Within LAK ΔSCF on r2SCAN geometries, an O atom (neighbours Ga at 1.90 Å (which has 4 O), Ga at 1.95 Å (4 O), Zn at 2.09 Å (4 O), In at 2.27 Å (2 O); 2.98 Å from the defect) at an O vacancy holding one H (charge -1; as H on metal; the missing O was bonded to 2 In and 2 Zn; nearest metals Zn at 1.7 Å, Zn at 1.9 Å, In at 2.7 Å, In at 2.7 Å and Ga at 3.2 Å) in InGaZnO4 (amorphous, quench rate = 270 K/ps) (remark: not checked against measurements; a learned potential made the glass; metals trap two of the electrons, and in HSE06 such forms are almost never as stable as charge +1; includes a lasting rearrangement of the glass; without the cell's charged background, about 0.2 eV higher per unit of positive charge) is found to have an O 1s core-level binding energy shift relative to the O average in the defect-free film of 0.78 eV.